{"compound": "MnCoSi", "space_group": "P-62m", "method": "r2SCAN meta-GGA", "ρλ along the worst axis [×10⁻¹⁶ Ω m²]": 27.3, "transport spin polarization [%]": 51}
{"compound": "Mg2 Ni12 P7", "space_group": "P-6", "method": "r2SCAN meta-GGA", "shortest Ni–P bond length [Å]": 2.16, "shortest Mg–P bond length [Å]": 2.77}
{"compound": "CaCuF4", "space_group": "I41/a", "method": "r²SCAN+U", "formation energy relative to the convex hull [meV per atom]": 72, "theoretical density [g/cm³]": 3.89}
{"compound": "Na2 Pd3 Si1", "space_group": "R-3m", "method": "r2SCAN meta-GGA", "Bader partial charge averaged over Na sites [e]": 0.80, "Bader partial charge averaged over Pd sites [e]": -0.64, "Bader partial charge averaged over Si sites [e]": 0.32}